Computed values

Compound  Space group  System  Method  Remark  Defect formation energy at mid-gap [eV]
La₄N₂Se₃  C2/c  Nᵢ, in the growth that favours it most  r²SCAN+rVV10 with HSE06 band edges  further charges may be stable  2.45